Computed values

At the r²SCAN+rVV10 level, the etch step (*O)3Si(OCH3) + HCl(g) → (*O)2SiCl(OCH3) + *OH (HCl breaking the Si-O back bond) on α-cristobalite SiO2(101) with 4.9 OCH3 per nm² (1.63 nm² cell) shows a Si-Cl distance at the transition state (a bond that the reaction forms) of 2.22 Å, a O-H distance at the transition state (a bond that the reaction forms) of 0.98 Å, a scissile Cl–H bond length in the transition structure of 2.07 angstrom and a scissile Si–O bond length in the transition structure of 2.04 angstrom. According to r²SCAN+rVV10, the reaction SiH2Cl2 → SiH2Cl* + Cl* (dissociative adsorption) on bare Re(0001) (1.05 nm² cell) has a TS bond length of the Si–Cl bond that is cleaved of 2.81 angstrom and a lower bound on the imaginary mode frequency at the first-order saddle point of 190 1/cm.